Simulation summary

When a (001) slab of MgK2H4 (space group I4/mmm, no. 139) (13.4 Å thick layer) is calculated with PBEsol+D3(BJ) (remark: doubtful: it includes the strain energy of another functional's geometry), the E_surf is 0.31 J m⁻².

When Ge incorporated on the Si sublattice in CdI2-type silicon disulfide (space group P-3m1, no. 164) (substituted fraction x = 1/9) is calculated with HSE06+D3(BJ), the theoretical widest DOS gap near the Fermi level EF is 2.018 eV and the theoretical energy gap between occupied and unoccupied states is 2.018 eV.

When As substituting for S in AgBiSBr2 (space group Cmcm) (1 in 6) is calculated with N12 (remark: doubtful: it includes the strain energy of another functional's geometry), the substitution energy is 1.13 eV.

When a neutral Zn vacancy in ZnBa2S3 (space group Pnma, no. 62) (48-atom supercell) is calculated with r²SCAN, the mean radial displacement of the defect's first coordination shell (positive outward) is 0.041 angstrom and the largest atomic shift in the host crystal is 0.150 angstrom.

When the (010) surface of Pd5CuGa6 (space group Cmmm) (6.5 Å film) is calculated with r2SCAN+D3(BJ), the E_surf is 1.23 J m⁻².

We ran HSE06 on ordered Zn0.5Cd0.5Ac2O4 (space group Cmmm, no. 65) (remark: doubtful: the cell and its end members may not have kept one structure) and found that its excess enthalpy over a mechanical mixture of I4/mmm ZnAc2O4 and I4/mmm CdAc2O4 is -0.169 meV atom⁻¹.

When ordered Y2Hf0.5Zr0.5As2.5P0.5 (space group Cm, no. 8) is calculated with BEEF-vdW (remark: doubtful: it includes the strain energy of another functional's geometry), the excess enthalpy over a mechanical mixture of Cm Y4Hf2As5P and Cm Y4Zr2As5P is -0.325 meV atom⁻¹.

We ran TM on Ca4Zn2N2BiSb (space group I4/mmm, no. 139) and found that its E_f is -0.72 eV per atom.

We ran optB88-vdW on a (100) slab of Pt5Rh2Mo2 (space group C2/m, no. 12) (16.5 Å thick layer) and found that its workfunction is 5.30 eV.

We ran r²SCAN on a neutral La vacancy in La2ZnGe (space group Fm-3m) (32-atom cell) and found that its mean radial displacement of the defect's first coordination shell (positive outward) is 0.069 angstrom and its largest atomic shift in the host crystal is 0.286 angstrom.

When Sc4GeS3 (space group I4/mmm, no. 139) is calculated with SevenNet-0 (machine-learned potential), the second-order elastic constant C44 is 20.13 GPa, the Poisson's ratio (Hill) is 0.336, the polycrystalline longitudinal elastic wave velocity vl is 5.711 km s⁻¹, the S-wave velocity of the polycrystalline material is 2.838 km s⁻¹ and the Debye temperature from elastic constants is 357.9 K.

When Zn2Pd3AgSi4 (space group C2, no. 5) is calculated with PBEsol, the incompressibility is 123 GPa.